Computed values

ZnAl4Si (I4_1/amd, no. 141); SevenNet-0 (machine-learned potential); Voigt–Reuss–Hill shear modulus 10.79 GPa; Young's modulus (Voigt–Reuss–Hill average) 30.90 GPa; C11 85.01 GPa; C12 72.81 GPa; C13 68.88 GPa; C33 91.49 GPa
K2TiWN4 (I-4); r2SCAN-L; volume 17.4 Å³/atom